We ran PBEsol on HSE06 geometries on N on B's site next to a vacancy of B in h-BN in P63/mmc (at the measured lattice, charge +1, spin 1, about C2v symmetry, nucleus: B with 3 N at 1.47 to 1.48 Å, 2.46 Å from the atom with the most spin) and found that its isotropic ¹¹B hyperfine coupling a is -0.29 MHz, its axial ¹¹B hyperfine coupling b (A∥ = a + 2b) is 2.01 MHz, its quadrupole coupling eQVzz/h of ¹¹B is 2.84 MHz and its net spin on the atom (in its Voronoi cell) is 0.073 electrons.